* Ge₂Na₂O₇Zr (P-1): DFT-r2SCAN calculated direct gap Eg^dir 4.55 eV
* CoGaO₆W (P4₂nm): r2SCAN+U calculated direct gap Eg^dir 1.84 eV, calculated Eg^SOC 1.84 eV, calculated Eg^dir (with SOC) 1.84 eV
* Cu2Ge3Te4 (C2/m): DFT-HSE06 calculated direct gap Eg^dir 0.90 eV, calculated Eg^SOC 0.65 eV, calculated Eg^dir (with SOC) 0.89 eV
* Ag₆TeO₆ (silver orthotellurate) (R-3): DFT-HSE06 calculated direct gap Eg^dir 1.81 eV, calculated Eg^SOC 1.20 eV, calculated Eg^dir (with SOC) 1.78 eV
* B₃O₉RbZn₄ (P2/c): DFT-HSE06 calculated direct gap Eg^dir 4.79 eV, calculated Eg^SOC 4.77 eV
* Br₆Cs₂NaTl (Fm-3m): DFT-HSE06 calculated direct gap Eg^dir 1.93 eV, calculated Eg^SOC 1.82 eV, calculated Eg^dir (with SOC) 1.82 eV
* GeLa₃NiS₇ (P1): DFT-HSE06 calculated direct gap Eg^dir 2.28 eV
* BaNiScSe3 (P-1): r2SCAN+rVV10 calculated direct gap Eg^dir 0.58 eV
* KNaNdTaO5 (P4/nmm): GW (G0W0 from r2SCAN) (remark: 4f levels left out) calculated direct gap Eg^dir 5.76 eV, QP weight at the VBM 0.77, QP weight at the CBM 0.84, calculated Eg^SOC 5.76 eV, calculated Eg^dir (with SOC) 5.76 eV
* CeI₆KNa₂ (R3): DFT-HSE06 calculated direct gap Eg^dir 4.33 eV
* Au₂CaGeS₂Se₂ (C2): r2SCAN+rVV10 calculated direct gap Eg^dir 1.42 eV, calculated Eg^SOC 1.16 eV
* AgF₄OV (P2₁/c): GW (G0W0 from r2SCAN) calculated direct gap Eg^dir 3.65 eV, QP weight at the VBM 0.68, QP weight at the CBM 0.68, calculated Eg^SOC 3.58 eV, calculated Eg^dir (with SOC) 3.58 eV
* AuBa₂LuO₆ (Fm-3m): DFT-HSE06 calculated direct gap Eg^dir 3.13 eV, calculated Eg^SOC 3.10 eV, calculated Eg^dir (with SOC) 3.10 eV
* Cl₂La₂Sn (P-3m1): DFT-HSE06 calculated direct gap Eg^dir 1.06 eV, calculated Eg^SOC 0.58 eV, calculated Eg^dir (with SOC) 1.03 eV
* Ba₂FeO₆U (Fm-3m): DFT-HSE06 calculated direct gap Eg^dir 3.93 eV
* MgZnSi2O6 (Pbca): DFT-HSE06 calculated direct gap Eg^dir 5.94 eV, calculated Eg^SOC 5.94 eV
* Ba₃PSb (P2₁/c): DFT-HSE06 calculated direct gap Eg^dir 1.36 eV, calculated Eg^SOC 1.28 eV, calculated Eg^dir (with SOC) 1.34 eV
* Eu₂I₅K (P2₁/c): DFT-HSE06 calculated direct gap Eg^dir 3.48 eV, calculated Eg^SOC 3.16 eV
* AlGe₈K₅ (R-3m): DFT-HSE06 calculated direct gap Eg^dir 1.71 eV, calculated Eg^SOC 1.62 eV
* GaNpO₅Pb (C2/c): DFT-HSE06 calculated direct gap Eg^dir 2.95 eV
* C12H14CdI2N2 (C2/c): DFT-HSE06 calculated direct gap Eg^dir 4.66 eV, calculated Eg^SOC 4.31 eV, calculated Eg^dir (with SOC) 4.40 eV
* BiLiPb₂Te₄ (P2/m): DFT-HSE06 calculated direct gap Eg^dir 0.67 eV, calculated Eg^SOC 0.00 eV
* C₁₆H₁₅N₃O₂ (Cc): DFT-HSE06 calculated direct gap Eg^dir 3.54 eV, calculated Eg^SOC 3.54 eV
* InNiTe₂ (I-42d): DFT-HSE06 calculated direct gap Eg^dir 0.21 eV